Simulation summary

Cs2SrCaCl6 in Fm-3m was studied in PET-MAD-S 1.6+D3(BJ) (machine-learned potential), where its polycrystalline longitudinal sound velocity equals 3.782 km/s, its polycrystalline transverse sound velocity equals 2.084 km/s and its Debye temperature derived from elastic moduli equals 215.0 K.
CrAu2Pd in No. 123 was studied in PBEsol, where its polycrystalline longitudinal sound velocity equals 4.074 km/s, its polycrystalline transverse sound velocity equals 1.926 km/s and its Debye temperature derived from elastic moduli equals 258.1 K.
NbW2Mo in No. 216 was studied in PET-OMAD-S (machine-learned potential), where its polycrystalline longitudinal sound velocity equals 5.105 km/s, its polycrystalline transverse sound velocity equals 2.555 km/s and its Debye temperature derived from elastic moduli equals 338.7 K.
Nb10MnRe in No. 139 was studied in PBEsol, where its polycrystalline longitudinal sound velocity equals 5.391 km/s, its polycrystalline transverse sound velocity equals 2.474 km/s and its Debye temperature derived from elastic moduli equals 325.1 K.
LaZnGaAl2 in No. 44 was studied in PBEsol, where its polycrystalline longitudinal sound velocity equals 4.896 km/s, its polycrystalline transverse sound velocity equals 2.749 km/s and its Debye temperature derived from elastic moduli equals 337.1 K.
MgCd3As8 in No. 21 was studied in r2SCAN, where its polycrystalline longitudinal sound velocity equals 3.723 km/s, its polycrystalline transverse sound velocity equals 2.021 km/s and its Debye temperature derived from elastic moduli equals 229.1 K.
Within HISS, Mg5ZnS2Te4 in No. 8 is found to have a polycrystalline longitudinal sound velocity of 4.363 km/s, a polycrystalline transverse sound velocity of 2.199 km/s and a Debye temperature derived from elastic moduli of 239.8 K.
InGa3Sb2As2 in No. 6 was studied in MACE-MPA-0+D3(BJ) (machine-learned potential), where its polycrystalline longitudinal sound velocity equals 4.031 km/s, its polycrystalline transverse sound velocity equals 2.177 km/s and its Debye temperature derived from elastic moduli equals 240.6 K.
Within PBEsol, Zn6Se2Te3S in No. 1 is found to have a polycrystalline longitudinal sound velocity of 4.147 km/s, a polycrystalline transverse sound velocity of 2.218 km/s and a Debye temperature derived from elastic moduli of 254.2 K.
Mo3Bi in No. 223 was studied in r2SCAN, where its polycrystalline longitudinal sound velocity equals 5.145 km/s, its polycrystalline transverse sound velocity equals 2.557 km/s and its Debye temperature derived from elastic moduli equals 330.1 K.
La3Tl3SeS2Te3 in No. 8 was studied in PBEsol, where its polycrystalline longitudinal sound velocity equals 2.950 km/s, its polycrystalline transverse sound velocity equals 1.642 km/s and its Debye temperature derived from elastic moduli equals 170.7 K.
Within PBEsol, TaNb2N5 in Cmc21 is found to have a polycrystalline longitudinal sound velocity of 7.154 km/s, a polycrystalline transverse sound velocity of 3.618 km/s and a Debye temperature derived from elastic moduli of 518.1 K.
SrMgAuSiGe in No. 20 was studied in HSE06, where its polycrystalline longitudinal sound velocity equals 4.429 km/s, its polycrystalline transverse sound velocity equals 2.638 km/s and its Debye temperature derived from elastic moduli equals 314.5 K.
Within SevenNet-0 (machine-learned potential), ZrRuFePb in No. 216 is found to have a polycrystalline longitudinal sound velocity of 4.016 km/s, a polycrystalline transverse sound velocity of 1.239 km/s and a Debye temperature derived from elastic moduli of 163.4 K.
Within r2SCAN, ScVO4 in No. 13 is found to have a polycrystalline longitudinal sound velocity of 7.502 km/s, a polycrystalline transverse sound velocity of 3.708 km/s and a Debye temperature derived from elastic moduli of 570.5 K.
Co3In2B2 in No. 65 was studied in PBEsol, where its polycrystalline longitudinal sound velocity equals 5.374 km/s, its polycrystalline transverse sound velocity equals 2.655 km/s and its Debye temperature derived from elastic moduli equals 394.2 K.